- Ag₂TlGaO₄ (P-3m1, trigonal): HSE06 lowest optical phonon at the zone centre (negative if imaginary) 23.67 cm⁻¹
- Zr6PtPd (Pm-3): MACE-MPA-0 (machine-learned potential) lowest optical phonon at the zone centre (negative if imaginary) 51.56 cm⁻¹